formula  space group  functional  atomic volume [Å^3/atom]
lacunar spinel Ti4GaS8  -  DFT-PBE  19.4
orthorhombic AlBaBO4  Pna2_1  DFT-r2SCAN  12.6